Simulation summary

crystal, symmetry, method, result
K₂H₇P₃O₉, "P1̄, no. 2", DFT-r2SCAN, averaged K self-IFC 38 N/m; averaged H self-IFC 175 N/m; averaged P self-IFC 999 N/m; averaged O self-IFC 390 N/m
Ba3P3N7, P2/c, DFT-r2SCAN, averaged Ba self-IFC 103 N/m; averaged P self-IFC 719 N/m; averaged N self-IFC 350 N/m
AlMg₂AgTe₄, "I4̄2m, no. 121", r²SCAN+rVV10, averaged Ag self-IFC 46 N/m; averaged Mg self-IFC 82 N/m; averaged Al self-IFC 137 N/m; averaged Te self-IFC 108 N/m
Cu₂Ba₃Rb₂Sb₂S₁₀, "C2/m, no. 12", r²SCAN+rVV10, averaged Rb self-IFC 27 N/m; averaged Ba self-IFC 62 N/m; averaged Cu self-IFC 68 N/m; averaged Sb self-IFC 184 N/m; averaged S self-IFC 104 N/m
double perovskite FeMn₂SbO₆, -, r²SCAN+U, averaged Mn self-IFC 131 N/m; averaged Fe self-IFC 221 N/m; averaged Sb self-IFC 565 N/m; averaged O self-IFC 197 N/m
ordered GaSb₀.₅P₀.₅, "I4̄2d, no. 122", DFT-r2SCAN, averaged Ga self-IFC 145 N/m; averaged Sb self-IFC 165 N/m; averaged P self-IFC 182 N/m
MgSrBaSb₂, "Cmc2₁, no. 36", r²SCAN+rVV10, averaged Ba self-IFC 50 N/m; averaged Sr self-IFC 71 N/m; averaged Mg self-IFC 66 N/m; averaged Sb self-IFC 79 N/m
Mg2SiO4, P-3m1, DFT-r2SCAN, averaged Mg self-IFC 177 N/m; averaged Si self-IFC 736 N/m; averaged O self-IFC 294 N/m
HP2-SiS₂, "P2₁/c, no. 14", DFT-r2SCAN, averaged Si self-IFC 309 N/m; averaged S self-IFC 180 N/m
Y₂Se₃, "Fddd, no. 70", r²SCAN+rVV10, averaged Y self-IFC 126 N/m; averaged Se self-IFC 99 N/m
Nb2CP, P63/mmc, DFT-r2SCAN, averaged Nb self-IFC 246 N/m; averaged C self-IFC 224 N/m; averaged P self-IFC 201 N/m
NiPr₂O₄, "P4₂/ncm, no. 138", r²SCAN+U, averaged Pr self-IFC 200 N/m; averaged Ni self-IFC 278 N/m; averaged O self-IFC 153 N/m
rock-salt PbS, -, r²SCAN+rVV10, averaged Pb self-IFC 52 N/m; averaged S self-IFC 56 N/m
In₂ZnSe₄, "I4̄, no. 82", r²SCAN+rVV10, averaged Zn self-IFC 95 N/m; averaged In self-IFC 143 N/m; averaged Se self-IFC 121 N/m
Ta₃Ge, "I4̄, no. 82", DFT-r2SCAN, averaged Ta self-IFC 196 N/m; averaged Ge self-IFC 233 N/m
CuGdO₂, "P6₃/mmc, no. 194", DFT-r2SCAN, averaged Gd self-IFC 201 N/m; averaged Cu self-IFC 186 N/m; averaged O self-IFC 191 N/m
Nb₂NiMg₂O₈, "C2/c, no. 15", r²SCAN+U, averaged Mg self-IFC 186 N/m; averaged Ni self-IFC 169 N/m; averaged Nb self-IFC 541 N/m; averaged O self-IFC 227 N/m
Ho₂SiO₄S, "Pbcm, no. 57", DFT-r2SCAN, averaged Ho self-IFC 198 N/m; averaged Si self-IFC 750 N/m; averaged O self-IFC 290 N/m; averaged S self-IFC 115 N/m
In₄MnMgS₈, "R3m, no. 160", DFT-r2SCAN, averaged Mg self-IFC 98 N/m; averaged Mn self-IFC 75 N/m; averaged In self-IFC 126 N/m; averaged S self-IFC 117 N/m
NdP₃O₉, "C222₁, no. 20", DFT-r2SCAN, averaged Nd self-IFC 217 N/m; averaged P self-IFC 1041 N/m; averaged O self-IFC 391 N/m
Sn₂MgO₅, "Cmcm, no. 63", DFT-r2SCAN, averaged Mg self-IFC 162 N/m; averaged Sn self-IFC 431 N/m; averaged O self-IFC 229 N/m
pyrostilpnite (Ag₃SbS₃), -, DFT-r2SCAN, averaged Ag self-IFC 58 N/m; averaged Sb self-IFC 147 N/m; averaged S self-IFC 110 N/m
Nd2Mo2O7, I41/a, r²SCAN+U, averaged Nd self-IFC 200 N/m; averaged Mo self-IFC 389 N/m; averaged O self-IFC 183 N/m
CoLi₂Cl₄, "P2/m, no. 10", r²SCAN+U, averaged Li self-IFC 24 N/m; averaged Co self-IFC 106 N/m; averaged Cl self-IFC 66 N/m